Computed values

Calculations on C5H5Cl3GaN (space group P2_1/c, No. 14) with HSE06+D3(BJ) yield a computed band gap of 5.34 eV.